Simulation summary

| Compound | Space group | Case | Method | Remark | Result |
|---|---|---|---|---|---|
| GaN | P6$_3$mc | B4 structure, tensile axis ∥ [10$\bar{1}$1], uniaxial stress state | GGA-PBEsol | - | true tensile stress (at 15% tensile strain) 32.7 GPa; true tensile stress (at 17.5% tensile strain) 35.2 GPa; true tensile stress (at 18.8% tensile strain) 35.3 GPa; true tensile stress (at 19.4% tensile strain) 35.0 GPa; true tensile stress (at 19.7% tensile strain) 32.3 GPa |
| bare Pt(111) | - | reaction Ru(PhEt)(Et-chd) → C16H21Ru* + H* (by C-H scission; Ru(PhEt)(Et-chd) = (1-ethyl-1,4-cyclohexadiene)(ethylbenzene)ruthenium), 1.07 nm² cell, gas at 10 Pa | transition-state theory on r2SCAN+rVV10 | this method missed its lab check on sticking probabilities; assumes that the H is carried off; crowded by its periodic images; its electronic state is in doubt; the adsorbed molecule has a nearly broken bond; with estimated vibrations | log10 of the net rate per site in s⁻¹, ignoring competing reactions (150 °C) 3.3; log10 of the net rate per site in s⁻¹, ignoring competing reactions (250 °C) 4.1; log10 of the net rate per site in s⁻¹, ignoring competing reactions (350 °C) 4.1; log10 of the net rate per site in s⁻¹, ignoring competing reactions (450 °C) 4.0 |
| amorphous SiO$_2$ surface bearing 4.1 OH groups per nm² | - | reaction O-H* + O-AlMeCl* → (O)2AlCl* + CH4 (later ligand exchange; following O-H* + AlMe2Cl → O-AlMeCl* + CH4; the grafted Al is bonded to one O and one OH of the surface), 1.45 nm² surface cell | r2SCAN+rVV10 | one patch of a glass that a learned potential made | zero-point correction to the activation barrier -0.10 eV; zero-point correction to the reaction energy (to the separated products) -0.04 eV |
| gas-phase reaction Ir(Me-amd)(C2H4)2 + NH3 → Ir(NH2)(C2H4)2 + HMe-amd | - | Me-amd: N,N'-dimethylacetamidinato | CCSD(T)//PBE0-D3(BJ) | not checked against measurements | reaction enthalpy at 298 K 148.1 kJ/mol |
| Ru | P63/mmc | Mn on Ru's site at the coherent twin boundary on (10-12) | PBEsol on r2SCAN geometries | not checked against measurements; this method finds another magnetic state | segregation energy (on the tighter site in the fault plane, negative if bound) -0.509 eV |
| aqueous half-reaction [Cr(OH)2(H2O)4]⁺ + e⁻ ⇌ [Cr(OH)2(H2O)3] + H2O | - | - | ωB97M-V/SMD//B3LYP-D4 with no outer waters and a literature proton hydration energy | this method missed its lab check; the method's mean absolute error on like measurements is 0.49 V | standard reduction potential vs SHE -0.66 V |
| bare Cu(111) | - | reaction Ru(EtCp)2 → Ru(EtCp)* + EtCp* (Ru(EtCp)2 = bis(ethylcyclopentadienyl)ruthenium) at a full inhibitor layer of 1-hexyne (bound by BuCCH → C6H9* + ½ H2; 6.1 per nm²), 1.48 nm² cell, gas at 10 Pa | transition-state theory on rev-vdW-DF2//r2SCAN+rVV10 | not checked against measurements; a structure isn't fully relaxed; a surface atom is drawn up, over an unknown barrier; from a constrained structure, not a true saddle; its electronic state is in doubt; with estimated vibrations | log10 of the rate constant of the reaction from the adsorbed state in s⁻¹ (250 °C) -41.2 |
| a-Al$_2$O$_3$-coated a-InGaZnO$_4$ | - | Al atom (bonded to 3 O at 1.72 to 1.77 Å and 1 N at 1.87 Å; bonded to the added N; 0.5 Å into the amorphous Al2O3 from the interface) at an O vacancy with added N (charge +1; 0.1 Å into the amorphous InGaZnO4 from the interface) in a stack | r2SCAN ΔSCF on HSE06 geometries | atoms' shifts narrowly missed their lab check; one small model of the interface; includes a wider rearrangement of the stack; the frozen core made Al's shifts 12% off in test molecules | core-level Al 2p binding-energy shift (relative to the mean line inside the amorphous Al2O3 without the defect) 0.35 eV |
| bare C54-TiSi2(001) versus amorphous SiO2 with 4.1 OH per nm² | - | initial uptake of tricarbonyl(trimethylenemethane)ruthenium after the inhibitor butanal (100 Pa; a full layer wherever it stays), precursor at 10 Pa | transition-state theory on r2SCAN+rVV10 (no better than guessing on published processes) | this method missed its lab check on sticking probabilities; first steps on ideal surfaces, not a film's selectivity; one patch of a glass that a learned potential made; the reference surface relaxed to a lower form; the slab has a lower form; this approach missed its lab check on selectivity; uptake on TiSi2(001) is rough | log10 of the uptake rate on TiSi2(001) over that on SiO2 (150 °C) -20.1 |
| detachment of NH$_3$ from surface-bound Hf(NH$_3$), with both NH$_3$ and Hf staying adsorbed, on Hf/N-terminated HfN(100) | - | - | harmonic transition-state theory on r2SCAN+rVV10//rev-vdW-DF2 | the same calculation in rev-vdW-DF2 missed its lab check on barriers; the program warned about an electronic state | log10 of the forward rate constant in s⁻¹ (200 °C) 5.2; log10 of the forward rate constant in s⁻¹ (300 °C) 6.4; log10 of the forward rate constant in s⁻¹ (400 °C) 7.2; log10 of the backward rate constant in s⁻¹ (300 °C, per site at unit coverages) 7.5 |
| reaction Cu(PF$_3$)(g) → Cu(g) + PF$_3$(g) | - | - | B2GP-PLYP-D3(BJ)//ωB97X-D3(BJ) | not checked against measurements | bond dissociation energy at 0 K 0.34 eV |
| bare Ir(111) surface | - | reacted XeF2 (split into Xe (on Ir) and 2 × F (on Ir)), adsorption density 0.98 nm⁻² | r2SCAN on r2SCAN+rVV10 geometries | other products may be lower | work function with the adsorbate 5.63 eV |
| SiH3(NEt2) adsorbed on hydroxylated monoclinic HfO2(-111), with 2.3 terminal OH and 2.3 bridging OH per nm² | - | non-dissociative adsorption, θ = 0.76 nm⁻² | rev-vdW-DF2//r2SCAN+rVV10 | not checked against measurements | adsorption energy (negative if bound) -1.08 eV |
| 3-layer WS$_2$ with AbA BcB CaC stacking | - | stacking written from the bottom layer up, anion sites capitalized | DFT-LDA | not checked against measurements | calculated band gap 1.1 eV |
| alpha-Al$_2$O$_3$ | - | Al monovacancy (V$_{\mathrm{Al}}$), charge +3, spin 2, about C1 symmetry, nucleus: O with 4 Al at 1.89 to 2.05 Å, 4.46 Å from the atom with the most spin | r2SCAN on HSE06 geometries | a lower, rearranged state exists; the state is in doubt; the ground state is unsure | quadrupole coupling eQVzz/h of ¹⁷O -2.44 MHz; net spin on the atom (in its Voronoi cell) 0.254 electrons |
| polar orthorhombic Hf$_{0.5}$Zr$_{0.5}$O$_2$ (space group 29) with cation-site Gd at 6.25% and compensating O vacancies on 1.56% of the O sublattice | - | biaxially strained (-1%) (001) film, single Hf$_{15}$Zr$_{15}$Gd$_2$O$_{63}$ SQS, coherent polarization reversal, O-crossing path through Pbcm (cation planes traversed) | r2SCAN+rVV10 | this method missed its lab check; real films switch at far lower fields | intrinsic coercive field from the path's steepest slope (forward) 17.5 MV/cm; intrinsic coercive field from the path's steepest slope (backward) 16.4 MV/cm |
| Ni(cyclo[CCHCHCHCH])(NO) adsorbed on Al/Ni-terminated NiAl(110) | - | - | r2SCAN+rVV10//rev-vdW-DF2 | the same calculation in rev-vdW-DF2 missed its lab check | formation energy (against Ni(s), CH4(g), NH3(g), H2O(g) and H2(g)) 8.98 eV |
| InGaZnO$_4$ (amorphous) | - | In atom (bonded to 5 O; 3.50 Å from the defect) at an O vacancy holding two H (charge 0; as two H on metals; the missing O was bonded to 1 In, 1 Ga and 1 Zn; nearest metals Ga at 1.8 Å, Zn at 2.2 Å, In at 2.3 Å, Zn at 2.8 Å and Ga at 3.6 Å) | LAK on r2SCAN geometries | such values missed their lab check, which had only other elements; a learned potential made the glass; includes a lasting rearrangement of the glass | quadrupole coupling C_Q of ¹¹⁵In 210 MHz |
| gaseous Zn(NMe2)2 | - | name: bis(dimethylamido)zinc | ωB97X-D3(BJ) | - | Hirshfeld charge on the Zn atom 0.53 e; Hirshfeld charge on each dimethylamido ligand -0.27 e |
| first transition state in the aqueous cleavage of the V-O bond of VO(OH)2-OVO(OH)2 (a cluster model of V2O5) by H2O2 (keeping its O-O bond) | - | 3 further explicit waters, etchant at 1 mol/L, a path on which the metal first binds the new group; at this point: V-O forms | B3LYP-D4/C-PCM | - | V-O distance (bond to the leaving group) 1.847 Å; magnitude of the imaginary frequency 71 cm-1; V-O distance (forming bond) 2.838 Å; angle between the forming bond and the bond to the leaving group 72 degrees |
| beta-Si$_3$N$_4$ | - | native Si interstitial (Si$_{\mathrm{i}}$), overall spin moment 1 μB when the defect charge is -3, 0 μB when it is -4, metastable arrangement when it is -3 | DD-r2SCAN | an unsure charge correction | transition level above valence band (-3/-4) 5.65 eV; transition level below conduction band (-3/-4) 1.30 eV |
| the reaction Mo(OH)Cl4* → MoCl4* + OH* on Si-terminated hexagonal MoSi2(10-11) | - | - | r2SCAN+rVV10//rev-vdW-DF2 | this method puts whole depositions too far uphill; the surface itself rearranges | reaction energy (each species adsorbed separately) 0.02 eV |
| SiO$_2$ on 4H-SiC(0001) and (000-1) (model 3) | - | C atom (bonded to 4 Si at 1.84 to 1.87 Å; 2.5 Å from the defect's centre; 1.5 Å into the 4H-SiC from the interface at the Si face (0001) of 4H-SiC) at a C dangling bond (backed by three Si, a C adatom on the hollow site) (charge +1; 0.3 Å into the amorphous SiO2 from the interface at the Si face (0001) of 4H-SiC) in a stack | HSE | one small model of the interface | intrinsic-atomic-orbital (IAO) charge of C (ground state) -1.06 e |
| solid Rh(C7H9O2)3 (C7H9O2 has SMILES CC(=O)C1=C([O-])CCC1) | - | hypothetical P21/c molecular crystal with 4 formula units in the primitive cell, packing taken from the Al analog | rev-vdW-DF2 | - | mean Rh-O bond length 2.012 Å; shortest intermolecular C-H contact 2.49 Å; shortest intermolecular O-H contact 2.24 Å; shortest intermolecular H-H contact 2.11 Å |